Calculated properties

PET-OMat-S (machine-learned potential) run on LiTiPtAl [No. 216] finished: lowest ω_opt(Γ) (< 0 if imaginary) = 196.3 cm⁻¹, Tr(κ_L)/3 at room temperature = 16.54 W m⁻¹ K⁻¹, direction-averaged lattice contribution to the thermal conductivity at room temperature with every element isotopically pure = 16.98 W m⁻¹ K⁻¹
WC run on Ba2AgP [No. 160] finished: formation energy from the elements = -0.61 eV atom⁻¹
r²SCAN run on Zn4InGaO7 [P63/mmc], -2.4% biaxial strain in the (0001) plane finished: lowest ω_opt(Γ) (< 0 if imaginary) = 22.46 cm⁻¹, mean high-frequency relative permittivity = 4.117, orientationally averaged refractive index in the long-wavelength limit = 2.029
LDA run on YZn2Ge [No. 123], ε_biax = +1.6% in the (001) plane finished: density of electronic states g(E) within roughly 0.2 eV on either side of the Fermi level = 0.278 states/eV per atom, avg. Fermi velocity v_F = 9.012 10⁵ m/s, E_strained − E_unstrained = 6.421 meV per atom, direction-averaged in-plane stress σ_ip (positive for tension) = 3.463 GPa
PBEsol run on ZnCu5 [No. 123] finished: phonon contribution to the basal-plane electrical resistivity at room temperature = 2.619 μΩ·cm, phonon-limited resistivity along the c axis at room temperature = 2.639 μΩ·cm, electron-phonon coupling constant λ = 0.158, electron mean free path at room temperature = 30.09 nm
HSE06 run on Li2LaAlO4 [No. 121], +2.4% biaxial (110) strain at constant perpendicular cell length finished: theoretical minimum direct energy gap = 6.535 eV
PBEsol run on BaCd2S3 [Immm] finished: lowest ω_opt(Γ) (< 0 if imaginary) = -124.3 cm⁻¹
HSE06+D3 run on YFI2 [No. 194], +3% biaxial (11-20) strain at constant perpendicular cell length finished: theoretical minimum direct energy gap = 3.688 eV, E_strained − E_unstrained = 6.386 meV per atom, direction-averaged in-plane stress σ_ip (positive for tension) = 1.168 GPa
LDA run on CuGa3Bi2Se2 [No. 115] finished: density of electronic states g(E) within roughly 0.2 eV on either side of the Fermi level = 0.160 states/eV per atom, Hill shear modulus = 23.62 GPa, VRH Young's modulus = 62.30 GPa, elastic stiffness coefficient c11 = 93.53 GPa, elastic stiffness coefficient c12 = 35.26 GPa, elastic stiffness coefficient c13 = 46.46 GPa
r²SCAN run on Zn4TaNbN6 [No. 8] finished: atomic volume = 12.6 Å^3/atom
r²SCAN run on NiIn2 [No. 225] finished: atomic volume = 19.5 Å^3/atom
r²SCAN run on CuSn2 [No. 58], at the lattice parameters of AuSn2 finished: lowest ω_opt(Γ) (< 0 if imaginary) = 36.81 cm⁻¹
TM run on W2Al [No. 140] finished: theoretical bandgap energy = 0.00 eV
HSE06 run on TaHf2AlB8 [No. 191] finished: theoretical bandgap energy = 0.00 eV
r2SCAN+rVV10 run on Ba4SnSiO8 [No. 6] finished: CBM effective mass = 0.57 m0
SOGGA run on CaVO2H [P4/mmm] (remark: not the ground state; doubtful) finished: density of electronic states g(E) within roughly 0.2 eV on either side of the Fermi level = 0.391 states/eV per atom, Hill shear modulus = 93.68 GPa, VRH Young's modulus = 235.8 GPa, elastic stiffness coefficient c11 = 405.2 GPa, elastic stiffness coefficient c12 = 143.9 GPa, elastic stiffness coefficient c13 = 48.14 GPa
r2SCAN+D3(BJ) run on Nb4Si3GeSe4 [No. 121] finished: ρ = 6.352 g/cm^3, mean nearest-neighbour (NN) spacing = 2.582 Å, unit-cell edge length a = 4.866 Å, c-axis lattice parameter = 18.64 Å, average nearest-neighbor distance around Si (CN = 8) = 2.532 Å, average nearest-neighbor distance around Ge (CN = 8) = 2.549 Å
HSE06 run on BaPdCuSi [R3m] (remark: doubtful: it includes the strain energy of another functional's geometry) finished: formation energy from the elements = -0.54 eV atom⁻¹
WC run on In2ZnZrN4 [No. 6] finished: theoretical minimum direct energy gap = 0.640 eV
rVV10 run on Ti2S2SeTe [P3m1] finished: formation energy from the elements = -1.14 eV atom⁻¹
r²SCAN run on CuAl2 [No. 10] finished: mean bond length between the Cu site and its 12 nearest neighbours = 2.707 Å
CHGNet 0.3.0 (machine-learned potential) run on M'-YTaO4 [No. 13], ε_biax = -1% in the (100) plane finished: E_strained − E_unstrained = 1.637 meV per atom, direction-averaged in-plane stress σ_ip (positive for tension) = -2.148 GPa
HSE06 run on Cu2HgO3 [No. 166] finished: atomic volume = 11.7 Å^3/atom
r²SCAN run on Cr8Al3C [No. 89] finished: formation energy from the elements = 0.47 eV atom⁻¹
PBEsol run on Re3Ru5 [No. 187] finished: bulk modulus K = 366 GPa
PBEsol run on Sc2YAlN4 [No. 156] finished: ε_s = 14.3
GW (G₀W₀@r2SCAN) run on Sr2CaPbTe4 [No. 10] finished: theoretical bandgap energy = 3.03 eV
r2SCAN+D3(BJ) run on HfV3B8 [No. 191] finished: atomic volume = 8.2 Å^3/atom
r²SCAN run on Be2Mg2Se3S [No. 8] finished: atomic volume = 20.6 Å^3/atom
PET-MAD-S 1.6 (machine-learned potential) run on Fr3CsPt2H4 [No. 38] (remark: doubtful: it relaxed to a cell whose proportions differ from the given one's by over 8%) finished: formation energy from the elements = -0.37 eV atom⁻¹
HSE06 run on γ-MoC, ε_biax = -1% in the (0001) plane finished: atomic volume = 10.0 Å^3/atom
PBEsol run on Sc4PdNi2Cu [R-3m], +4.5% shear strain between [0001] and [1-100] (remark: without LO-TO splitting) finished: highest Γ-point phonon frequency = 273 cm⁻¹